Computed values

## monoclinic HfO₂ (P2₁/c), Zr–N defect pair (Zr_Hf–Nᵢ), charge +2, spin 1/2, about C1 symmetry, nucleus: O with 1 N at 1.35 Å and 3 Hf at 2.21 to 2.43 Å, 1.35 Å from the atom with the most spin
r2SCAN on HSE06 geometries results
¹⁷O quadrupole coupling constant: -11.4 MHz
spin-up minus spin-down electron count in the atom's Voronoi cell: 0.139 electrons

## α-Al2O3 (R-3c), Mg on Al's site next to Zn on Al's site, charge +1, spin 3/2, about C1 symmetry, nucleus: O with 3 Al at 1.84 to 1.96 Å and 1 Zn at 1.93 Å, 6.58 Å from the atom with the most spin
r2SCAN on HSE06 geometries results
¹⁷O quadrupole coupling constant: -4.43 MHz
spin-up minus spin-down electron count in the atom's Voronoi cell: 0.165 electrons